Computed values

Crystal & Space group & System & Functional & Remark & Result \\
\hline
reaction 4 Al(CH3CH(CH2)CH3)3(g) + Cu(acac)2(g) → CuAl2(s) + 2 Al(CH3CH(CH2)CH3)2(acac)(g) + 4 CH3CH(CH3)CH3(g) + 4 CH3C(CH2)CH3(g) & - & acac: acetylacetonate & ωB97M-V with measured sublimation enthalpies and rev-vdW-DF2's formation energy of the solid & this method missed its lab check & reaction enthalpy at 298 K -5.23 eV \\
gaseous AlMe2(CF3) & - & name: dimethyl(trifluoromethyl)aluminium & G0W0@ωB97X-D3(BJ)//ωB97X-D3(BJ) & not checked against measurements & binding energy of occupied level 14 (counted from the highest, with levels of like energy grouped) 37.3 eV; binding energy of occupied level 15 (counted from the highest, with levels of like energy grouped) 39.8 eV \\
monoclinic hafnia & P2$_1$/c, no. 14 & copper interstitial complexed with lutetium incorporated on the hafnium sublattice (Cu$_{i}$–Lu$_{Hf}$), in the q = -2 charge state & DFT (r2SCAN) & such values missed their lab check, which had only other elements & initial-state Hf 4f binding-energy shift from the perfect crystal (one atom 3.1 Å from the defect's centre) -0.82 eV; initial-state Hf 4f binding-energy shift from the perfect crystal (one atom 3.3 Å from the defect's centre) -0.33 eV; initial-state Hf 4f binding-energy shift from the perfect crystal (one atom 3.5 Å from the defect's centre) -0.83 eV; initial-state Hf 4f binding-energy shift from the perfect crystal (one atom 4.0 Å from the defect's centre) -0.61 eV; initial-state Hf 4f binding-energy shift from the perfect crystal (one atom 5.6 Å from the defect's centre) -0.58 eV; initial-state Hf 4f binding-energy shift from the perfect crystal (one atom 5.9 Å from the defect's centre) -0.59 eV \\
amorphous oxide of Ga and Zn in the atomic ratio 1:1 & - & Zn atom (bonded to 4 O; 3.78 Å from the defect) at an O vacancy holding one H (charge +1; as H on metal; the missing O was bonded to 2 Ga and 1 Zn; nearest metals Ga at 1.8 Å, Zn at 2.0 Å, Ga at 2.8 Å, Ga at 3.5 Å and Ga at 3.6 Å) & HSE06 on r²SCAN geometries & such values missed their lab check; a learned potential made the glass & quadrupole coupling C_Q of ⁶⁷Zn 36.5 MHz \\
OH/NH-terminated β-Si$_3$N$_4$(0001) (6.0 OH/nm², 6.0 NH/nm²) & - & etch step (*N)2(*NH)SiF + HF(g) → (*N)2SiF2···*NH2 (HF adding across the Si-N back bond (to *NH)), in-plane cell area of 1.50 nm² & rev-vdW-DF2//r²SCAN+rVV10 & not checked against measurements; the surface is metastable, as it has a lower form & adsorption energy before reaction (negative if bound) -0.58 eV \\
AlN constrained to the flat-layered hexagonal structure with Y (16.7% of total cations) segregated to every second cation layer along [0001] & - & relaxed lattice, Al$_{40}$Y$_8$N$_{48}$ simulation cell & DFT (LDA) & not checked against measurements & energy relative to the wurtzite phase 216.8 meV per formula unit \\
the reaction HCOOH* → HCOO* + H* on Ir(111) precovered with 1.9 (Cp) per nm² & - & 1.61 nm² cell & optB88-vdW//rev-vdW-DF2 & the same calculation in rev-vdW-DF2 missed its lab check on clean surfaces' barriers; the layer has a lower arrangement that the search missed; the clean surface's cell may differ in width & energy of the transition state less that on the clean surface, both relative to the gas -0.11 eV \\
aluminum nitride (AlN) & - & vanadium incorporated on the aluminum sublattice, charge -1, spin 3/2, about C1 symmetry, nucleus: Al with 4 N at 1.86 to 1.91 Å, 3.03 Å from the atom with the most spin & r²SCAN on HSE06 geometries & - & net spin on the atom (in its Voronoi cell) 0.007 electrons \\
Ru$_2$Si & Pnma, no. 62 & freestanding 0.8-nm-thick (010)-oriented thin film, 4-atomic-layer film with current flowing along [100] at 300 K & DFT (r2SCAN) & not checked against measurements & ballistic conductance per width (Fermi level shifted by -0.2 eV) 3.21 G₀/nm; ballistic conductance per width (Fermi level shifted by -0.1 eV) 3.70 G₀/nm; ballistic conductance per width (Fermi level shifted by +0.1 eV) 4.00 G₀/nm; ballistic conductance per width (Fermi level shifted by +0.2 eV) 4.40 G₀/nm \\
reaction of Al(CH3CH(CH2)CH3)3Cl* with RuCl3* to give Al(CH3CH(CH2)CH3)2Cl* and Ru(CH3CH(CH2)CH3)Cl3* on the Al/Ru-terminated (110) surface of RuAl & - & - & rev-vdW-DF2 & this method puts whole depositions too far uphill & reaction energy (each species adsorbed separately) -1.80 eV \\
amorphous oxide of Ga and Zn in the atomic ratio 2:1 & - & O atom (bonded to 2 Ga and 1 Zn; 3.88 Å from the defect) at interstitial H (charge -1; as a hydroxyl; nearest metals Zn at 2.3 Å, Ga at 2.4 Å, Ga at 2.5 Å, Zn at 2.6 Å and Ga at 3.3 Å) & DFT (r2SCAN) & not checked against measurements; a learned potential made the glass; it may ionize in a larger cell; metals trap two of the electrons; without the cell's charged background, about 0.2 eV higher per unit of positive charge; with the core hole its sign may differ & initial-state O 1s binding-energy shift (relative to its element's mean in the defect-free film) -0.40 eV; initial-state O 1s binding-energy shift (relative to the same atom without the defect) -0.42 eV \\
Mg at the (11-24)[1-100] symmetric tilt grain boundary in hcp Ru & - & substituting for Ru, 1.55 solute atoms per nm² & PBEsol + Landauer transport & the same calculation in r2SCAN missed its lab check on pure metals' clean boundaries; may not be converged & specific resistance added to the clean boundary's -0.058 fΩ m²; specific resistance 0.683 fΩ m²; mean electron reflection probability 54.5 %; Landauer conductance per area 0.7977 ×10¹⁵ S/m² \\